Simulation summary

1. aqueous cleavage of the Si-H bond of SiH(SiH3)2-H (a cluster model of silicon) by OH⁻ with N(CH3)4⁺, associative mechanism, 3 additional explicit waters, preformed etchant complex at 1 mol/L: r2SCAN-D4/SMD//B3LYP-D4 (remark: this method missed its lab check; rough, as its top isn't a saddle) Gibbs free energy barrier at 25 °C (largest rise from the reactants or any preceding minimum) 66.9 kJ mol⁻¹, log10 of the Eyring rate constant per bond (s⁻¹) at 25 °C and 1 M preassociated etchant 1.1
2. Re single atom + V_S(top) + V_S(bottom), same column, in free-standing 1H-MoS$_{2}$ monolayer: rev-vdW-DF2 on r2SCAN+rVV10 geometries (remark: not checked against measurements; leaving the opening costs more) barrier to cross the sheet from its landing position 2.22 eV
3. monoclinic Ga$_{2}$O$_{3}$, gallium vacancies, Ga_tet site, -3 charge state, n$_{def}$ = 1×10²⁰ cm⁻³, scattering by free carriers not included, isotropic average: HSE06 (partly with r2SCAN force constants) + T-matrix and Boltzmann transport (remark: the same calculation in r2SCAN missed its lab check on dopants that give free carriers; the defect's scattering is probably a little low; the change in the bonds probably reaches beyond the atoms calculated; a lower structure may have been missed; this charge state may not be the stable one) κ$_{ph}$ at T = 200 K 17.2 W m-1 K-1, κ$_{ph}$ at T = 400 K 9.26 W m-1 K-1, κ$_{ph}$ at T = 600 K 6.50 W m-1 K-1
4. a-Si$_{3}$N$_{4}$ slab terminated by NH$_{2}$ (4.3 nm⁻²) and NH (4.3 nm⁻²), reaction [C2H2N3]* + HfCp(NMe2)3 → NMe2* + [C2H2N3]Hf(C5H5)(NMe2)2 (HfCp(NMe2)3 = (cyclopentadienyl)tris(dimethylamido)hafnium) at a full inhibitor layer of 1,2,4-triazole (bound by triazole + NH2* → C2H2N3* + NH3; 3.4 per nm²), less one molecule per cell,, lateral cell area 1.16 nm², under 10 Pa of gas: transition-state theory on optB88-vdW//r2SCAN+rVV10 (remark: not checked against measurements; a lower path may exist; its edge-sharing tetrahedra may be unusually reactive; one patch of a glass that a learned potential made; the slab has a lower form; with estimated vibrations) log10(k/s⁻¹) from the adsorbed state at 250 °C -13.1
5. thermal ALD of Ru on Ru(0001) from Ru(PhEt)(chd), then HI, then H2, doses: 10 Pa for 2 s then 100 Pa for 10 s then 100 Pa for 10 s, with 5 s purges, PhEt: ethylbenzene, chd: 1,3-cyclohexadiene: a mean-field microkinetic model on r2SCAN+rVV10//rev-vdW-DF2 (worse than guessing on published processes) (remark: this model missed its lab check; the model has no sink for the precursor's carbon, so any that stays limits growth; no growth of Ru, with solid C favoured; that may be false, as this functional puts deposition too far uphill) net number of Ru atoms deposited per unit area per cycle at 200 °C 0.0058 atoms/nm², net number of Ru atoms deposited per unit area per cycle at 300 °C 0.0090 atoms/nm²
6. the aqueous cleavage of the W-O bond of WO2(OH)-OWO2OH (a cluster model of WO3) by water, 3 further explicit waters, in pure water, hydrolysis: ωB97M-V/C-PCM//B3LYP-D4 (remark: this method missed its lab check; the change with temperature is unreliable; the metal has fewer neighbors than in many solids, so may react far more easily than its film; the metal may hold too few waters; ωB97M-V's barriers on metals are below measured ones; forms with a further bridge, which can be much lower, were left out) per-bond log10 TST rate (rate in s⁻¹) in water alone at T = 80 °C 4.5, per-bond log10 TST rate (rate in s⁻¹) in water alone at T = 160 °C 5.8
7. clean Co(0001) single-crystal surface, ordered monolayer of the sulfonic acid C12H26O3S (R-SO3H → RSO3* + ½ H2, R = dodecyl), 1-molecule cell, 4.76 molecules/nm²: r2SCAN+rVV10 on rev-vdW-DF2 geometries (remark: this kind of calculation missed its lab check; such changes were mostly too negative) ΔΦ -0.78 eV
8. Al$_{3}$YN$_{4}$ (Cm, #8), interstitial Co atom (Co$_{i}$), chemically ordered alloy, growth conditions giving the lowest formation energy, Δμ(Co) = 0 eV with respect to elemental Co: r2SCAN with HSE06 band edges (remark: a lower state may be missing; an unsure finite-size correction; not checked against measurements) formation energy E$_{f}$ of the defect with charge +3 for a Fermi level at the top of the valence band -2.28 eV
9. gaseous SnMeF3, name: trifluoro(methyl)tin: CCSD(T)//ωB97X-D3(BJ) (remark: not checked against measurements) vertical ionisation energy (VIE) 12.78 eV, IE_ad 11.62 eV, vertical electron affinity (VEA) 0.31 eV, EA_ad 1.23 eV, vertical photodetachment energy of the anion 3.06 eV
10. AlMe2Cl adsorbed on GaN(10-10), with one F on each top Ga and one H on each top N, coverage 1.01 per nm², intact: RPBE-D3//r2SCAN+rVV10 (remark: not checked against measurements; at best metastable, as a reacted form is lower in r2SCAN+rVV10) E$_{ads}$ (vs. ½ [AlMe2Cl]2) -0.53 eV
11. Sn-doped polar orthorhombic HfO$_{2}$ (Pca2₁) with Sn on 6.25% of cation sites, (001) epitaxial film, +2% biaxial strain, alloy modeled by one Hf$_{30}$Sn$_{2}$O$_{64}$ SQS: r2SCAN+rVV10 effective coordination number of tin 6.0, average bond length of Sn 2.099 Å, effective coordination number of hafnium 6.6, average bond length of Hf 2.140 Å, effective coordination number of oxygen 3.3, average bond length of O 2.138 Å
12. B4C (Cm), interstitial Ni: DFT-r2SCAN (remark: a lower state may be missing) number of unpaired electrons in the +2 charge state 2, number of unpaired electrons in the +1 charge state 1, number of unpaired electrons in the 0 charge state 0.0, number of unpaired electrons in the -2 charge state 0.0, μ_Ni in the PAW sphere at defect charge state q = +2 0.93 μB, μ_Ni in the PAW sphere at defect charge state q = +1 0.51 μB
13. RuLaSi$_{3}$ (I4mm, #107), at the r2SCAN equilibrium geometry: HSE06 + Boltzmann transport with a constant mean free path (remark: the same calculation in r2SCAN missed its lab check) apparent carrier conc. n$_{Hall}$ at 295 K (from magnitude of avg. R$_{H}$) 4.82 ×10²² cm⁻³, ratio of Hall mobility to mean free path (in nm) at 295 K 0.751 cm²/(V s)
14. borophosphosilicate glass with three B and two P to 14 Si (modelled as Si28B6P4O75), reaction P-O + H2 → P-H + H-O of one molecule with one P-O bond, at one 1.56 Å bond picked for a low transition state, with the attacked P bonded to 4 O, and the leaving O to 1 P and 1 Si at an angle of 152° to the bond: r2SCAN+rVV10 (remark: the glass is a bond-switching model; other bonds change too; the highest of 3 saddles; the H passes by way of another atom; rough, as the saddle's unstable mode wasn't resolved; a higher saddle may lie on the way) zero-point energy (ZPE) contribution to the transition state energy, referenced to the isolated molecule and the empty glass 0.19 eV
15. gaseous Zr(SiMe3)Cl3, name: trichloro(trimethylsilyl)zirconium: r2SCAN-D4//ωB97X-D3(BJ) (remark: not checked against measurements) vertical ionisation energy (VIE) 8.19 eV, IE_ad 7.62 eV, vertical electron affinity (VEA) 0.99 eV, EA_ad 1.50 eV, vertical photodetachment energy of the anion 1.88 eV
16. gas-phase dissociative ionization e⁻ + BMe2 → BMe + CH3⁺ + 2 e⁻: CCSD(T)//ωB97X-D3(BJ) (remark: not checked against measurements) reaction threshold energy from thermochemistry at 0 K 12.85 eV